Simulation summary

crystal, symmetry, case, method, remark, result
MgC2 (magnesium acetylide), P42/mnm, +0.8% biaxial strain in the (110) plane, DFT-PBEsol, -, volume 12.8 Å³ per atom
Be2Cd2STe3, Pmm2, -, DFT (r2SCAN), -, lowest optical phonon at the zone centre (negative if imaginary) 28.32 cm⁻¹
La2AsS, P4/mmm, -, N12, without LO-TO splitting, highest zone-center phonon 222 cm⁻¹
SrNi2As2, I4/mmm, +3% biaxial strain in the (100) plane, optB88-vdW, -, "density of states within about 0.2 eV of the Fermi level 0.659 states/eV per atom; energy relative to the unstrained cell 13.16 meV/atom; mean in-plane stress, positive in tension 3.531 GPa"
GaAl5P6, C222, -, DFT-PBEsol, without LO-TO splitting, highest zone-center phonon 448 cm⁻¹
TiCuCoAl, F-43m, -, hybrid DFT (HSE06), "doubtful: a missing or small moment may come from starting with too little spin, or none", density of states within about 0.2 eV of the Fermi level 0.691 states/eV per atom; mean Fermi velocity 3.282 10⁵ m/s; shear modulus (Hill average) 62.95 GPa; Young's modulus (Hill average) 168.3 GPa; elastic constant C11 214.0 GPa; elastic constant C12 151.6 GPa
KC2N2Br, C2/m, -, TASK, -, computed band gap 6.61 eV
Y6In2GaP3, C2/m, +1% biaxial strain in the (010) plane, r²SCAN-L, -, "density of states within about 0.4 eV of the Fermi level 0.471 states/eV per atom; energy relative to the unstrained cell 1.349 meV/atom; mean in-plane stress, positive in tension 1.207 GPa"
SiGeS4, P21, -, DFT (LDA), doubtful: it includes the strain energy of another functional's geometry, energy of mixing from SiS2 and GeS2 in the P21/c structure 0.084 meV/atom
RhNiSb, P4/nmm, -, HSEsol, -, volume 14.6 Å³ per atom
TiV3, P4/mmm, -, DFT-PBEsol, -, lowest optical phonon at the zone centre (negative if imaginary) 64.90 cm⁻¹
Ti4PSb3, Cmmm, -, PET-OMat-S (machine-learned potential), -, bulk modulus 95 GPa
L12 TiCo3, -, "+2.4% biaxial strain in the (110) plane, other dimensions held", MS-B86bl, doubtful, "density of states within about 0.2 eV of the Fermi level 0.666 states/eV per atom; mean Fermi velocity 2.797 10⁵ m/s; spin polarisation near the Fermi level -91.39 %; largest spin moment on one atom 1.278 μB; energy relative to the unstrained cell 13.37 meV/atom; mean in-plane stress, positive in tension 8.245 GPa"
Zn2Si, Fm-3m, -, DFT (LDA), -, elastic constant C44 29.66 GPa; Poisson's ratio (Hill average) 0.380; longitudinal speed of sound in a polycrystal 4.672 km/s; transverse speed of sound in a polycrystal 2.053 km/s; elastic Debye temperature 274.1 K
Ca2Y4PtAu5, I4/mmm, -, optB88-vdW, doubtful: it includes the strain energy of another functional's geometry, formation energy -1.00 eV per atom
YSc2In3Te4S2, C2, -, DFT (r2SCAN), -, volume 29.4 Å³ per atom